Crystal & System & Method & Remark & Mean length of the bonds involved in the stretch [Å] \\
\hline
α-cristobalite SiO2(101) with 4.9 single silanols per nm² & band of the Si-O stretch of OH bonded to Si (mixed with the motion of the slab's own bonds; the 3rd highest in wavenumber of 3 such; one mode per cell) at the reacting site after the step O-H* + Si(nPr)(OMe)3 → O-Si(nPr)(OMe)2* + MeOH, 1.6 nm² cell & rev-vdW-DF2 & the product may have lower forms & 1.645 \\